Simulation summary

At the PBEsol ΔSCF on r²SCAN+rVV10 geometries level, a C atom (bonded to 3 H and C; one of 2 alike) of intact adsorbed acetone on hydroxylated (-111) surface of monoclinic ZrO2 with 4.5 bridging OH groups per nm² (coverage = 0.75/nm2) (remark: not checked against measurements; a bond of the surface opens) shows a core-level C 1s binding-energy shift (relative to C bonded to 3 H and C in gaseous acetone) of -1.54 eV.

According to r²SCAN ΔSCF on r²SCAN+rVV10 geometries, a C atom (in C4H12HfN2; bonded to 3 H and N; one of 4 alike) of the adsorbed product of the step O-H* + O-Hf(NMe2)3* → (O)2Hf(NMe2)2* + HNMe2 (earlier: Hf(NMe2)4 binds at O-H and loses NMe2 as HNMe2) on monoclinic HfO2(-111) hydroxylated to 2.3 bridged and 2.3 terminal OH groups/nm² (coverage = 0.76/nm2) (remark: not checked against measurements; the product may have lower forms) has a core-level C 1s binding-energy shift (relative to C bonded to 3 H and N in gaseous Hf(NMe2)4, a mean over 8 such atoms) of -0.46 eV, an initial-state part of the C 1s shift (relative to C bonded to 3 H and N in gaseous Hf(NMe2)4, a mean over 8 such atoms) of 0.36 eV and a final-state (screening) part of the C 1s shift (relative to C bonded to 3 H and N in gaseous Hf(NMe2)4, a mean over 8 such atoms) of -0.82 eV.

According to PBEsol ΔSCF on r²SCAN+rVV10 geometries, a C atom (bonded to H, N and C; one of 2 alike) of intact adsorbed pyridine on clean amorphous Al2O3 (coverage = 0.90/nm2) (remark: not checked against measurements; one small patch, and a learned potential made the glass; a bond of the surface opens) has a core-level C 1s binding-energy shift (relative to C bonded to H, N and C in gaseous pyridine) of 1.29 eV.

According to RPBE ΔSCF on r²SCAN+rVV10 geometries, a C atom (in C2H6Ga; bonded to 3 H and Ga; one of 2 alike) of the adsorbed product of the step GaMe3 → GaMe2* + Me* on bare TiN(100) (coverage 0.86 per nm²) (remark: not checked against measurements; the program warned about the relaxation's electronic state; the product may have lower forms) has a core-level C 1s binding-energy shift (relative to C bonded to 3 H and Ga in gaseous GaMe3, after adding the adsorbate-free surface's work function) of -2.87 eV.

According to RPBE ΔSCF on r²SCAN+rVV10 geometries, a C atom (bonded to 3 H and N; one of 3 alike) of intact adsorbed AlH3(NMe3) on uncovered (0001) face of ruthenium (coverage = 0.99/nm2) (remark: not checked against measurements; the hole is probably overscreened in this small cell; a charge-transfer final state, so the main line may lie higher) has a core-level C 1s binding-energy shift (relative to C bonded to 3 H and N in gaseous AlH3(NMe3), after adding the adsorbate-free surface's work function) of 0.27 eV.

According to PBEsol ΔSCF on r²SCAN+rVV10 geometries, a C atom (in C6H17N2Si; bonded to 3 H and N; C-N 1.49 Å) of reacted SiMe2(NMe2)2 (split into C6H17N2Si (on N and Si) and H (on N)) on beta-Si3N4 (0001) (clean surface) (coverage = 0.67/nm2) (remark: not checked against measurements; the surface is metastable, as it has a lower form; other products may be lower) has a core-level C 1s binding-energy shift (relative to C bonded to 3 H and N in gaseous SiMe2(NMe2)2) of -0.35 eV.

According to HSE06 ΔSCF on r²SCAN+rVV10 geometries, a C atom (in a molecule with no bond to the surface; bonded to 3 H and C; one of 2 alike) of intact adsorbed HNEt2 on α-cristobalite SiO2(101) with 4.9 Q³ silanols/nm² (coverage = 0.61/nm2) (remark: not checked against measurements; at best metastable, as a reacted form is lower) has a core-level C 1s binding-energy shift (relative to C bonded to 3 H and C in gaseous HNEt2) of -0.05 eV.

At the RPBE ΔSCF on r²SCAN+rVV10 geometries level, a C atom (in CH3; bonded to 3 H, and to 3 Cu of the surface) of the adsorbed product of the step AlMe2(OiPr) → AlMe(OiPr)* + Me* on uncovered (111) face of copper (coverage = 1.14/nm2) (remark: not checked against measurements; the product may have lower forms) shows a core-level C 1s binding-energy shift (relative to C bonded to 3 H and Al in gaseous AlMe2(OiPr), after adding the adsorbate-free surface's work function) of -1.18 eV.

According to HSE06 ΔSCF on r²SCAN+rVV10 geometries, a C atom (in C9H17N2Zr; bonded to 3 H and N; one of 4 alike) of the adsorbed product of the step O-H* + ZrCp(NMe2)3 → O-Zr(C5H5)(NMe2)2* + HNMe2 on hydroxylated wurtzite ZnO(0001), with 5.6 bridging OH per nm² (coverage 0.92 per nm²) (remark: not checked against measurements; the slab has an unscreened polarization field; the product may have lower forms) has a core-level C 1s binding-energy shift (relative to C bonded to 3 H and N in gaseous ZrCp(NMe2)3) of -2.58 eV.

At the PBEsol ΔSCF on r²SCAN+rVV10 geometries level, a C atom (bonded to 3 H and C; C-C 1.49 Å) of intact adsorbed acetylacetone (enol) on fluorinated anatase TiO2 (101) with 5.2 terminal F per nm² plus 5.2 bridging F per nm² (coverage = 0.86/nm2) (remark: not checked against measurements; a bond of the surface opens) shows a core-level C 1s binding-energy shift (relative to C bonded to 3 H and C in gaseous Hacac, 1.50 Å from its heavy neighbour) of 0.55 eV.

At the PBEsol ΔSCF on r²SCAN+rVV10 geometries level, a C atom (in C2H5; bonded to 3 H and C) of reacted AlEt3 (split into C4H10AlF (with F from the slab, on F) and C2H5 (on Si)) on Si(100)-(2×1), with one F on each dimer atom (coverage 0.85 per nm²) (remark: not checked against measurements; other products may be lower) shows a core-level C 1s binding-energy shift (relative to C bonded to 3 H and C in gaseous AlEt3) of -0.05 eV.

At the PBEsol ΔSCF on r²SCAN+rVV10 geometries level, a C atom (in C2H5N; bonded to 3 H and N) of the adsorbed product of the step NMe2* → MeN=CH2* + H* (earlier: NMe2 is adsorbed alone) on uncovered (110) face of tungsten (coverage = 0.88/nm2) (remark: not checked against measurements; the product may have lower forms) shows a core-level C 1s binding-energy shift (relative to C bonded to 3 H and N in gaseous HNMe2, after adding the adsorbate-free surface's work function) of -1.10 eV.